Computed values

At the r2SCAN+rVV10 level, the (001) surface of K2NH2 (space group C2) shows a work function Φ of 2.7 eV. According to r2SCAN meta-GGA, the (01-15) surface of Ti2MnCo3 (space group R-3m) has a work function Φ of 4.4 eV. At the r2SCAN meta-GGA level, the (111) surface of Ir2Ga (space group P2/m) shows a work function Φ of 5.1 eV. According to r2SCAN meta-GGA, a (101) slab of FeCoSi (space group Pnma) has a work function Φ of 4.6 eV. At the r2SCAN meta-GGA level, a (130) slab of PaNi (space group Cmcm) (treated as non-magnetic) shows a work function Φ of 3.3 eV. According to r2SCAN meta-GGA, a (001) slab of Ni$_8$GeSi$_7$ (space group P-1) (treated as non-magnetic) has a work function Φ of 4.8 eV. According to r2SCAN meta-GGA, a (111) slab of L21 Pd$_2$TiAl has a work function Φ of 4.7 eV. According to r2SCAN meta-GGA, a (103) slab of SrZn$_2$Si$_2$ (space group I4/mmm) has a work function Φ of 3.8 eV. At the r2SCAN meta-GGA level, a (20-1) slab of W$_4$CoB$_4$ (space group C2/m) (treated as non-magnetic) shows a work function Φ of 4.3 eV. At the r2SCAN meta-GGA level, the (301) surface of Ti2TcSi2 (space group P4/mbm) shows a work function Φ of 4.4 eV. According to r2SCAN+rVV10, a (0001) slab of Hf$_4$In$_2$C$_3$ (space group P-3m1) has a work function Φ of 4.2 eV. According to r2SCAN meta-GGA, a (110) slab of MgPtTe (space group F-43m) has a work function Φ of 4.0 eV. According to r2SCAN meta-GGA, a (012) slab of Ac$_2$Au (space group Pnma) has a work function Φ of 2.7 eV. At the r2SCAN meta-GGA level, a (001) slab of SmCuAl$_3$ (space group P4/nmm) shows a work function Φ of 3.0 eV. At the r2SCAN meta-GGA level, a (001) slab of Ba$_3$NTe (space group Imma) shows a work function Φ of 2.6 eV. When Mo2C (phase not stated) is measured, the work function is 4.74 eV. At the r2SCAN meta-GGA level, a (111) slab of orthorhombic Mo$_2$C shows a work function Φ of 3.9 eV. At the r2SCAN meta-GGA level, a (11-20) slab of Y$_3$SnN (space group P6$_3$/mmc) shows a work function Φ of 3.5 eV. At the DFT (PBEsol) level, a (10-10) slab of CuSb (space group P6$_3$/mmc) shows a work function Φ of 4.4 eV. According to r2SCAN meta-GGA, a (331) slab of W$_3$Mo (space group Fm-3m) has a work function Φ of 4.4 eV. At the r2SCAN meta-GGA level, a (110) slab of ScNi$_4$Sn (space group F-43m) (treated as non-magnetic) shows a work function Φ of 4.2 eV. At the r2SCAN meta-GGA level, a (001) slab of LaCo$_9$Ge$_4$ (space group I4/mcm) shows a work function Φ of 3.2 eV. At the r2SCAN meta-GGA level, a (312) slab of Ti$_4$Tc$_4$Si$_7$ (space group I4/mmm) shows a work function Φ of 4.4 eV. At the r2SCAN meta-GGA level, the (0001) surface of Zr3HgC2Sb2 (space group R-3m) (another cut) shows a work function Φ of 5.0 eV. At the DFT (PBEsol) level, a (111) slab of Ni$_3$PtN (space group Pm-3m) (treated as non-magnetic) shows a work function Φ of 5.5 eV.